{"compound": "La2SiF2", "space_group": "P-3m1", "method": "r2SCAN+rVV10", "volume per atom [Å³ per atom]": 22.1}
{"compound": "tantalum niobium carbide TaNb₅C₆", "space_group": "P6₃/mcm", "method": "DFT-r2SCAN", "volume per atom [Å³ per atom]": 11.2}
{"compound": "half-Heusler BiIrHf", "method": "DFT-r2SCAN", "bulk modulus B_0 [GPa]": 151}
{"compound": "Al₄Cd₄LiNa₃P₈", "space_group": "P1", "method": "an optimally tuned hybrid (PBE-based)", "optimally tuned short-range exact-exchange fraction [%]": 22.5, "spread Ω of the Wannier function used in the optimal tuning [Å²]": 3.35}
{"compound": "Al₅GaSb₄As₂", "space_group": "P4̄m2", "method": "r2SCAN+rVV10", "bulk modulus B_0 [GPa]": 63}
{"compound": "intermetallic LiTaIrGa", "space_group": "F4̄3m", "method": "r2SCAN+rVV10", "modulus of elasticity in shear [GPa]": 96, "elastic modulus [GPa]": 248}
{"compound": "low-temperature phase MnBi", "space_group": "P63/mmc", "system": "(11-22) surface", "method": "r2SCAN+rVV10", "vacuum work function [eV]": 4.23}
{"compound": "intermetallic Ca₃Zn₄Ga₇", "space_group": "Immm", "method": "DFT-r2SCAN", "net magnetization [μB per atom]": 0.00}